Calculated properties

crystal & space group & system & lab value & theory & remark & static relative permittivity \\
\hline
ordered ZnTe$_{0.25}$Se$_{0.75}$ & P$\bar{4}$3m & - & - & GGA-PBEsol & doubtful & 11.0 \\
tetragonal PbTiO$_{3}$ & - & +0.75% [110] uniaxial strain & unstrained PbTiO3 (P4mm): static permittivity = 200 (ceramic, approximate) & GGA-PBE & - & 34.2 \\